Ni$_2$Fe$_2$Co$_2$Pd (space group Pm, No. 6), 42% unlike-species pairs, Pm ordering
functional: r2SCAN
remark: doubtful: it includes the strain energy of another functional's geometry
total energy with respect to the Pm configuration with 46% unlike-atom pairs: 1.633 meV/atom